Computed values

oxygen vacancy near the interface between a HfO2/SiO2 stack and Si0.75Ge0.25(001) strained to the silicon lattice, 1.3 Å into the amorphous SiO2 from interface 1, the upper (001) face of Si0.75Ge0.25 against SiO2, at a site bonded to 2 Si
functional: HSE06
remark: one site in one model; one charge is only metastable; not converged with the cell's size; this method missed its lab check
ε(+1/0) − E_VBM, Si0.75Ge0.25: -1.20 eV
distance below the Si0.75Ge0.25 CBM of the Fermi level at which charge states +1 and 0 have equal formation energy: 2.12 eV
thermodynamic charge-state transition energy (+1/0) measured from the valence band top of amorphous SiO2: 2.92 eV
conduction band minimum of amorphous SiO2 minus the (+1/0) charge transition level: 4.55 eV
thermodynamic charge-state transition energy (+1/0) measured from the valence band top of amorphous HfO2: 2.25 eV
conduction band minimum of amorphous HfO2 minus the (+1/0) charge transition level: 3.30 eV

H interstitial near the interface of SiO2 and Si0.75Ge0.25(110) strained to Si, 9.4 Å into the Si0.75Ge0.25 from interface 2, bonded to 1 Ge + 1 Si at charge +1, bonded to 1 Si at charge -1
functional: HSE06
remark: one site in one model; includes a wider rearrangement of the stack; its depth differs with its charge; this method missed its lab check
ε(+1/-1) − E_VBM, Si0.75Ge0.25: 0.51 eV
distance below the Si0.75Ge0.25 CBM of the Fermi level at which charge states +1 and -1 have equal formation energy: 0.38 eV
thermodynamic charge-state transition energy (+1/-1) measured from the valence band top of amorphous SiO2: 4.36 eV
conduction band minimum of amorphous SiO2 minus the (+1/-1) charge transition level: 3.11 eV

interstitial H near the interface of pseudomorphic Si on Si0.75Ge0.25(001), 2.7 Å into the Si0.75Ge0.25 from interface 1, bonded to 2 Si at charge +1, bonded to 1 Si at charge -1
functional: TASK
remark: one site in one model; a metastable level in HSE06; the same calculation in HSE06 missed its lab check
ε(+1/0) − E_VBM, Si0.75Ge0.25: 0.55 eV
ε(0/-1) − E_VBM, Si0.75Ge0.25: 0.41 eV